DFT results

1. bare Ru(0001), reaction [C11H26NSi]* + Hf(NMe2)4 → NMe2* + [C11H26NSi]Hf(NMe2)3* (Hf(NMe2)4 = tetrakis(dimethylamido)hafnium) at a full inhibitor layer of (dimethylamino)dimethyl(octyl)silane (bound by SiMe2(nOct)(NMe2) → SiC12H28N* + ½ H2; 1.9 per nm²), less one molecule per cell,, 1.57 nm² cell: rev-vdW-DF2//r2SCAN+rVV10 (remark: not checked against measurements; from a constrained structure, not a true saddle; the reference layer relaxed to a lower form) ETS − E(separated reactants) 1.69 eV, activation energy from the adsorbed state 2.73 eV
2. bare TiN(100), reaction Mo(CO)6 → Mo(CO)5* + CO* at a full inhibitor layer of ethanol (bound by EtOH → C2H5O* + ½ H2; 6.7 per nm²), less one molecule per cell,, 1.78 nm² cell: optB88-vdW//r2SCAN+rVV10 (remark: not checked against measurements) ETS − E(separated reactants) 0.81 eV, activation energy from the adsorbed state 1.52 eV, shift of the transition-state energy by the inhibitor, inhibited less uninhibited surface, each at its best site 1.63 eV
3. bare (110) face of tungsten, reaction [C4H9S]* + WOCl4 → Cl* + [C4H9S]WOCl3 at a full inhibitor layer of butanethiol (bound by BuSH → C4H9S* + ½ H2; 6.1 per nm²), less one molecule per cell,, 1.48 nm² cell: optB88-vdW//r2SCAN+rVV10 (remark: not checked against measurements; from a constrained structure, not a true saddle; the reference layer relaxed to a lower form; the top may be a constrained point on the way into the layer) ETS − E(separated reactants) -0.96 eV
4. amorphous HfO2 surface bearing 6.7 OH groups per nm², reaction HfCl4 → HfCl3* + Cl* at a full inhibitor layer of 1,2-ethanedithiol (bound by ethanedithiol + OH* → C2H5S2* + H2O; 3.3 per nm²), 1.19 nm² cell: ωB97M-V//r2SCAN+rVV10 (remark: not checked against measurements; one patch of a glass that a learned potential made) ETS − E(separated reactants) -0.42 eV, activation energy from the adsorbed state 0.84 eV, shift of the transition-state energy by the inhibitor, inhibited less uninhibited surface, each at its best site 2.13 eV, reaction energy before product desorption, relative to the separated reactants -0.75 eV
5. bare Pt(111), reaction Ru(EtCp)(NC4H4) → C11H12NRu* + H* (by C-H scission; Ru(EtCp)(NC4H4) = (ethylcyclopentadienyl)(pyrrolyl)ruthenium), 1.07 nm² cell: rev-vdW-DF2//r2SCAN+rVV10 (remark: r2SCAN+rVV10 missed its lab check on barriers; its electronic state is in doubt) ETS − E(separated reactants) -1.72 eV, max ΔE‡ from a minimum on the path 0.95 eV
6. hydroxylated rutile SnO2(110), with 4.7 terminal OH and 4.7 bridging OH per nm², reaction O-[C3H9Si]* + HfCl4 → O-HfCl3* + [C3H9Si]Cl at a full inhibitor layer of (dimethylamino)trimethylsilane (bound by SiMe3(NMe2) + H* → SiC3H9* + C2H7N; 2.3 per nm²), 1.29 nm² cell: optB88-vdW//r2SCAN+rVV10 (remark: not checked against measurements; sensitive to the slab's thickness; the top may be a constrained point on the way into the layer) ETS − E(separated reactants) 1.00 eV
7. amorphous MoO3 with 4.1 OH per nm² (a model of molybdenum's native oxide), reaction O-[C4H12NSi]* + MoO2Cl2 → O-MoOCl2(O[C4H12NSi])* at a full inhibitor layer of bis(dimethylamino)dimethylsilane (bound by SiMe2(NMe2)2 + H* → SiC4H12N* + C2H7N; 2.0 per nm²), 1.46 nm² cell: HSE06-D3(BJ)//r2SCAN+rVV10 (remark: not checked against measurements; one patch of a glass that a learned potential made) ETS − E(separated reactants) 1.10 eV, activation energy from the adsorbed state 1.86 eV, reaction energy before product desorption, relative to the separated reactants -0.46 eV
8. amorphous SiO2 surface bearing 4.1 OH groups per nm², reaction O-[C10H23Si]* + HfCl4 → O-HfCl3* + [C10H23Si]Cl at a full inhibitor layer of (dimethylamino)dimethyl(octyl)silane (bound by SiMe2(nOct)(NMe2) + H* → SiC10H23* + C2H7N; 2.8 per nm²), 1.45 nm² cell: ωB97M-V//r2SCAN+rVV10 (remark: not checked against measurements; an unconfirmed saddle; one patch of a glass that a learned potential made; the slab has a lower form) ETS − E(separated reactants) 1.22 eV, activation energy from the adsorbed state 1.96 eV
9. NH2/NH-terminated amorphous Si3N4 (4.3 NH2/nm², 4.3 NH/nm²), reaction [C2H5S2]* + Ru(tmm)(CO)3 → [C2H5S2]Ru(tmm)(CO)2* + CO (Ru(tmm)(CO)3 = tricarbonyl(trimethylenemethane)ruthenium) at a full inhibitor layer of 1,2-ethanedithiol (bound by ethanedithiol + NH2* → C2H5S2* + NH3; 3.4 per nm²), 1.16 nm² cell: optB88-vdW//r2SCAN+rVV10 (remark: not checked against measurements; an unconfirmed saddle; its edge-sharing tetrahedra may be unusually reactive; one patch of a glass that a learned potential made; the reference layer relaxed to a lower form; the slab has a lower form) ETS − E(separated reactants) 0.90 eV
10. CoSi2(111) terminating in a Si-Co-Si sandwich layer, without adsorbates, reaction MoCl5 → MoCl4* + Cl* at a full inhibitor layer of (dimethylamino)trimethylsilane (bound by SiMe3(NMe2) → SiC5H14N* + H*; 2.7 per nm²), 1.10 nm² cell: rev-vdW-DF2//r2SCAN+rVV10 (remark: not checked against measurements; includes a rearrangement of the surface; other bonds change too; the inhibitors move aside, over an unknown barrier; the top may be a constrained point on the way into the layer) ETS − E(separated reactants) -0.41 eV, shift of the transition-state energy by the inhibitor, inhibited less uninhibited surface, each at its best site 1.95 eV
11. amorphous Al2O3 with 7.2 OH per nm², reaction O-H* + SiHCl3 → O-SiCl3* + H2, 1.11 nm² cell: rev-vdW-DF2//r2SCAN+rVV10 (remark: r2SCAN+rVV10 missed its lab check on barriers; a higher saddle may lie on the way; one patch of a glass that a learned potential made; other bonds change too; the slab has a lower form) ETS − E(separated reactants) -0.20 eV
12. bare (111) face of copper, reaction HfCl4 → HfCl3* + Cl* at a full inhibitor layer of phenylphosphonic acid (bound by PhPO3H2 → PC6H6O3* + ½ H2; 4.7 per nm²), less one molecule per cell,, 1.48 nm² cell: rev-vdW-DF2//r2SCAN+rVV10 (remark: not checked against measurements; the inhibitors move aside, over an unknown barrier; the top may be a constrained point on the way into the layer) ETS − E(separated reactants) -0.06 eV, shift of the transition-state energy by the inhibitor, inhibited less uninhibited surface, each at its best site 0.58 eV
13. hydroxylated hexagonal La2O3(0001), with 10.0 OH per nm², reaction Ru(tmm)(CO)3 → Ru(tmm)(CO)2* + CO (Ru(tmm)(CO)3 = tricarbonyl(trimethylenemethane)ruthenium) at a full inhibitor layer of butanethiol (bound by BuSH + OH* → C4H9S* + H2O; 5.8 per nm²), 1.20 nm² cell: r2SCAN+rVV10 (remark: not checked against measurements; from a constrained structure, not a true saddle; the slab has a lower form; the surface has many forms, and lower ones may exist) ETS − E(separated reactants) 7.72 eV, activation energy from the adsorbed state 8.09 eV, shift of the transition-state energy by the inhibitor, inhibited less uninhibited surface, each at its best site 6.92 eV
14. disordered RuO2 on Ru(0001) with an OH density of 3.8 nm⁻² (ruthenium native-oxide model), reaction O-H* + Hf(NEtMe)4 → O-Hf(NEtMe)3* + HNEtMe (Hf(NEtMe)4 = tetrakis(ethylmethylamido)hafnium), 1.57 nm² cell: r2SCAN+rVV10 (remark: this method missed its lab check on barriers; a lower path may exist; a structure isn't fully relaxed; one patch of a glass that a learned potential made) ETS − E(separated reactants) -2.74 eV
15. wurtzite CoO(0001) with 5.7 bridging OH per nm² (a model of cobalt's native oxide), reaction HfCp(NMe2)3 → Hf(C5H5)(NMe2)2* + NMe2* (HfCp(NMe2)3 = (cyclopentadienyl)tris(dimethylamido)hafnium), 1.40 nm² cell: HSE06-D3(BJ)//r2SCAN+rVV10 (remark: r2SCAN+rVV10 missed its lab check on barriers; a lower path may exist) ETS − E(separated reactants) -1.17 eV
16. Si0.5Ge0.5(100) surface with each dimer's Si bearing OH and its Ge bearing H, on alternate sides of the dimer row, reaction O-[C3H9Si]* + Hf(NMe2)4 → O-Hf(NMe2)3* + [C3H9Si]NMe2 (Hf(NMe2)4 = tetrakis(dimethylamido)hafnium) at a full inhibitor layer of (dimethylamino)trimethylsilane (bound by SiMe3(NMe2) + H* → SiC3H9* + C2H7N; 3.3 per nm²), 1.22 nm² cell: HSE06-D3(BJ)//r2SCAN+rVV10 (remark: not checked against measurements; from a constrained structure, not a true saddle; one random arrangement of the alloy) ETS − E(separated reactants) 2.69 eV, activation energy from the adsorbed state 3.31 eV